Computed values

r2SCAN+rVV10 predicts that ScSnTe (space group P4/nmm) has an electronic DOS at the Fermi energy of 0.47 per eV per atom.